Calculated properties

crystal & symmetry & theory & result \\
\hline
ordered ZnSn0.5Ge0.5P2 & I-4, #82 & HSE & HSE06 hole complexity factor 2.2; smallest principal hole effective mass (HSE06) 0.49 m0; HSE06 hole effective mass along the heaviest direction 0.51 m0; smallest HSE06 direct gap between the top two valence bands near the band edge 0.00 eV; assured p-type complexity factor at the HSE06 level 2.2; assured m*_DOS,h (HSE06) 0.87 m0 \\
ordered Hg0.25Zn0.75Se & Pmn2_1, #31 & HSEsol & computed minimum direct band gap 1.61 eV; computed band gap in the presence of spin-orbit coupling 1.49 eV; crystal density 6.24 g/cm³; energy above the convex hull of competing phases 8 meV atom⁻¹ \\